First-principles data

Cs3Na3As2 (space group R-3m) was studied in DFT (PBEsol), where its volume per atom equals 39.1 Å3/atom.
La2Au2Cu3Pt (space group Cm) was studied in DFT (PBEsol), where its volume per atom equals 19.2 Å3/atom.
CaMg3B16 (space group Pm) was studied in vdW-DF2, where its volume per atom equals 9.3 Å3/atom.
Within HSE06 hybrid DFT, CdSnZnO3 (space group P21/m) is found to have a volume per atom of 14.2 Å3/atom.
Within r2SCAN meta-GGA, Zn8SeTe7 (space group Pmm2) is found to have a volume per atom of 27.8 Å3/atom.
Al5Ga3Ge4O20 (space group P1) was studied in DFT (PBEsol), where its volume per atom equals 11.8 Å3/atom.
Ba2InO4 (space group I4/mmm) was studied in PET-MAD-S 1.6 (machine-learned potential), where its volume per atom equals 17.2 Å3/atom.
Rb3Tl3Cl2Br4 (space group Cm) was studied in PET-OMat-S (machine-learned potential), where its volume per atom equals 39.2 Å3/atom.